Computed values

hexagonal ordered Mg0.75Zn0.25O (#187) / DFT (LDA) / formation energy: -2.65 eV per atom
Sr5CaAs4P2 (Amm2) / PET-OMAD-S (machine-learned potential) / formation energy: -1.08 eV per atom
hexagonal MgRuAs (#189) / DFT-PBEsol / formation energy: -0.38 eV per atom
trigonal YTlGeBr6 (#149) / DFT (LDA) / formation energy: -1.53 eV per atom
orthorhombic GeSSe (#31) / r2SCAN+D3(BJ) / formation energy: -0.26 eV per atom
trigonal ordered Cd0.5Hg0.25Zn0.25Se (#156) / r2SCAN+D3(BJ) (remark: doubtful: it includes the strain energy of another functional's geometry) / formation energy: -0.60 eV per atom
tetragonal Al2Se5 (#87) / MS-PBEl / formation energy: -0.58 eV per atom
TiIrCoAl (F-43m) / DFT-PBEsol / formation energy: -0.81 eV per atom
tetragonal ZrCo2BSi (#107) / DFT (LDA) / formation energy: -0.82 eV per atom
cubic ordered NiSn1.25Ge0.75 (#215) / DFT-r2SCAN / formation energy: -0.09 eV per atom
CaLaPt2Zn2 (P-3m1) / DFT-PBEsol / formation energy: -0.76 eV per atom
trigonal Pd3In2 (#164) / DFT-HSE06 (remark: doubtful: it includes the strain energy of another functional's geometry) / formation energy: -0.54 eV per atom